DFT results

crystal  space group  system  theory  remark  result
BaPdO2  P4/mmm  -  revTPSS  doubtful: it includes the strain energy of another functional's geometry  E_form -1.5 eV atom⁻¹
In₆La  #125  -  MACE-MPA-0 (machine-learned potential)  -  modulus of rigidity (Hill average) 12.23 GPa; polycrystalline Young's modulus (Hill) 33.72 GPa; elastic tensor component C11 67.10 GPa; elastic tensor component C12 31.34 GPa; elastic tensor component C13 35.48 GPa; elastic tensor component C33 81.07 GPa
YGdN₂  #187  P = 10 GPa  DFT-PBEsol  -  unit-cell edge length a 3.921 Å; unit-cell parameter c 4.816 Å; density ρ 7.099 g/cm3; mean nearest-neighbor separation 2.264 Å; shortest center-to-vertex distance in the N coordination polyhedron 2.264 Å; maximum first-shell N–neighbour separation r_max 2.408 Å
InScSe₂Te  #160  -  DFT (LDA)  doubtful: the gap is so narrow that the bands may be crossed or inverted  theoretical bandgap 0.1 eV
CdZn3O4  Cm  -  DFT-PBE  -  E_form -1.3 eV atom⁻¹
WTaSe₄  #12  biaxial ε_∥ = +1.5%, (100) plane  optB88-vdW  -  strain energy E_s 5.988 meV/atom; mean biaxial stress (tension positive) 2.883 GPa
Mg2Hg4S5Se  P3m1  -  HSE06@PBE  -  theoretical smallest valence-to-conduction band gap at the same k-point 0.956 eV
Mn₇Sr₂F₁₈  #2  -  PBE+U  -  unit-cell edge length a 7.121 Å; length of lattice vector b 7.629 Å; unit-cell parameter c 7.861 Å